Simulation summary

rev-vdW-DF2 run on atomic H on F-precovered Ir(211) (12.8 F/nm²), surface cell area 1.09 nm² finished: shortest H–Ir bond length between adsorbate and surface = 1.71 Å